First-principles data

Selenium on a lattice site adjacent to selenium on a lattice site in diamond cubic silicon (No. 227) (net spin moment: 0 μB for charge +2, 1 μB for charge +1) was studied in HISS, where its mass-weighted displacement ΔQ between the charge states (+2/+1) equals 0.57 amu^½ Å and its largest displacement of an atom between the charge states (+2/+1) equals 0.03 Å.

the formation of the RuCl⁺/NH$_{2}$⁻ ion pair in electron collisions with free RuCl(NH$_{2}$) molecules was studied in CCSD(T)//ωB97X-D3(BJ) (remark: not checked against measurements), where its thermochemical threshold energy at 0 K equals 10.59 eV.

A ruthenium-on-nitrogen substitution in hexagonal vanadium nitride (No. 187) (rich limits from the elemental reference phases or the onset of spontaneous vacancy formation, neglecting secondary compound phases) was studied in PBEsol on r2SCAN geometries (remark: not checked against measurements), where its solution energy (V-rich, Ru from bulk Ru) equals 7.24 eV and its solution energy (N-rich, Ru from bulk Ru) equals 10.00 eV.

a free-standing (101) slab of monoclinic (P21/c) ZrO$_{2}$ with 5 cation layers (clean surface) was studied in r2SCAN+rVV10 (remark: the same calculation in HSE06 missed its lab check; the k-mesh can miss a band edge), where its ionisation energy (from the bulk band edge, mean of both faces) equals 6.46 eV.

Al in place of Hf at the 180° domain wall on (100) in polar orthorhombic (Pca21) Hf0.5Zr0.5O2 (with the tetragonal pattern kept and the polar layers in register, cations ordered in planes that alternate along c, charge -1, defect at (0, 0, 0) of the non-polar parent's cell, one defect per 51 Å² of wall) was studied in r2SCAN on r2SCAN+rVV10 geometries (remark: not checked against measurements; the two domains differ here, though by symmetry they shouldn't; uncorrected for its images' field, which can attract the wall), where its size of its energy difference between the two domains equals 0.033 eV.

the electron-attachment-induced fragmentation of vapor-phase PdF$_{3}$ into PdF$_{2}$⁻ and neutral F was studied in B2GP-PLYP-D3(BJ)//ωB97X-D3(BJ) (remark: not checked against measurements), where its thermochemical threshold energy at 0 K equals -1.72 eV.

Within transition-state theory on r2SCAN+rVV10, the etch step (*Si)GeH3 + *Si-H → *Si + *Si + GeH4(g) (GeH4 leaving, with a neighbour's H; once the site has reacted with 2 H2) on hydrogen-passivated Si$_{0.5}$Ge$_{0.5}$(100)-2×1 surface with a single H bonded to every dimer atom (at the germanium atom originally bound to hydrogen at 1.53, 1.53 and 1.54 Å and to silicon at 2.39 Å, with the 2.39 Å bond being cleaved, 1.22 nm² slab model) (remark: this method missed its lab check on barriers; one random arrangement of the alloy) is found to have a log10 of the rate constant of crossing the barrier in s⁻¹ (25 °C) of -20.6, a log10 of the rate constant of crossing the barrier in s⁻¹ (250 °C) of -5.8 and a log10 of the rate constant of crossing the barrier in s⁻¹ (600 °C) of 2.2.

Within r2SCAN ΔSCF on r2SCAN+rVV10 geometries, an N atom (in C4H11NSi; bonded to 2 C and Si; accepting an H bond from O) of the adsorbed product of the step O-SiH2(NEt2)* + H → O-SiH(NEt2)* + H2 (earlier: SiH2(NEt2)2 binds at O-H and loses NEt2 as HNEt2) on α-cristobalite SiO$_{2}$(101) with 4.9 Q³ silanols/nm² (surface concentration Γ = 0.61 nm⁻²) (remark: its lab check passed, but had no case like this; the product may have lower forms) is found to have a core-level N 1s binding energy (from the vacuum level of the adsorbate-free surface, calibrated to one measured line) of 404.34 eV.